Simulation summary

| Formula | Case | Theory | Remark | Percentage of sites favoring the +2 charge state energetically [%] | Percentage of sites favoring the 0 charge state energetically [%] |
|---|---|---|---|---|---|
| an O vacancy in amorphous In-Ge oxide (In:Ge = 5:1) | 23 sampled sites that can trap electrons, Fermi level at the conduction band minimum | HISS | a learned potential made the glass; not checked against measurements | 70 | 30 |